[r2SCAN + spin-orbit coupling] rubidium potassium iodide Rb5KI6 [C2/m, #12]: spin splitting of the valence band = 0.00 meV, valence-band spin-splitting constant = 0.00 eV Å, CB spin splitting = 0.00 meV, linear spin-splitting coefficient of the conduction band = 0.00 eV Å
[r2SCAN + spin-orbit coupling] rubidium hexafluoroniobate [R-3, #148]: spin splitting of the valence band = 0.00 meV, valence-band spin-splitting constant = 0.00 eV Å, conduction-band split-off energy = 0.13 eV, CB spin splitting = 0.00 meV, linear spin-splitting coefficient of the conduction band = 0.00 eV Å
[r2SCAN + spin-orbit coupling] Lu1 O6 Ra2 Sb1 [Fm-3m, #225]: spin splitting of the valence band = 0.00 meV, valence-band spin-splitting constant = 0.00 eV Å, CB spin splitting = 0.00 meV, linear spin-splitting coefficient of the conduction band = 0.00 eV Å
[r2SCAN + spin-orbit coupling] C10H14N2O4Se [P2_1, #4]: spin splitting of the valence band = 0.00 meV, CB spin splitting = 0.00 meV
[r2SCAN + spin-orbit coupling] Br2 O2 Sr2 Zn1 [I4/mmm, #139]: spin splitting of the valence band = 0.00 meV, valence-band spin-splitting constant = 0.00 eV Å, CB spin splitting = 0.00 meV, linear spin-splitting coefficient of the conduction band = 0.00 eV Å
[r2SCAN + spin-orbit coupling] strontium tin telluride Sr4SnTe5 [I4, #79]: spin splitting of the valence band = 0.00 meV, CB spin splitting = 13 meV
[r2SCAN + spin-orbit coupling] Na2 Se2 Te1 Zr1 [C2/m, #12]: spin splitting of the valence band = 0.00 meV, valence-band spin-splitting constant = 0.00 eV Å, CB spin splitting = 0.00 meV, linear spin-splitting coefficient of the conduction band = 0.00 eV Å
[r2SCAN + spin-orbit coupling] S1 Se1 Si1 [P2_1/c, #14]: spin splitting of the valence band = 0.00 meV, valence-band spin-splitting constant = 0.00 eV Å, CB spin splitting = 0.00 meV, linear spin-splitting coefficient of the conduction band = 0.00 eV Å
[r2SCAN + spin-orbit coupling] C20H13NO2 [P2_1, #4]: spin splitting of the valence band = 0.00 meV, CB spin splitting = 0.00 meV
[r2SCAN + spin-orbit coupling] sodium lithium barium hydride NaLi2Ba3H9 [P-3m1, #164]: spin splitting of the valence band = 0.00 meV, valence-band spin-splitting constant = 0.00 eV Å, CB spin splitting = 0.00 meV, linear spin-splitting coefficient of the conduction band = 0.00 eV Å
[r2SCAN + spin-orbit coupling] Br1 Cs2 H1 O1 [P2_1/m, #11]: spin splitting of the valence band = 0.00 meV, valence-band spin-splitting constant = 0.00 eV Å, CB spin splitting = 0.00 meV, linear spin-splitting coefficient of the conduction band = 0.00 eV Å
[r2SCAN + spin-orbit coupling] calcium cadmium fluoride Ca4CdF10 [R-3m, #166]: spin splitting of the valence band = 0.00 meV, valence-band spin-splitting constant = 0.00 eV Å, CB spin splitting = 0.00 meV, linear spin-splitting coefficient of the conduction band = 0.00 eV Å
[r2SCAN + spin-orbit coupling] Tl2Pb(SeO4)2 [R-3m]: spin splitting of the valence band = 0.00 meV, valence-band spin-splitting constant = 0.00 eV Å, CB spin splitting = 0.00 meV, linear spin-splitting coefficient of the conduction band = 0.00 eV Å
[r2SCAN + spin-orbit coupling] C15H13ClN2O [P2_1, #4]: spin splitting of the valence band = 1 meV, CB spin splitting = 0.00 meV
[r2SCAN + spin-orbit coupling] C26H20N2O4S4 [P-1, #2]: spin splitting of the valence band = 0.00 meV, valence-band spin-splitting constant = 0.00 eV Å, CB spin splitting = 0.00 meV, linear spin-splitting coefficient of the conduction band = 0.00 eV Å
[r2SCAN + spin-orbit coupling] lithium barium indium oxide LiBaInO3 [P2_1/m, #11]: spin splitting of the valence band = 0.00 meV, valence-band spin-splitting constant = 0.00 eV Å, CB spin splitting = 0.00 meV, linear spin-splitting coefficient of the conduction band = 0.00 eV Å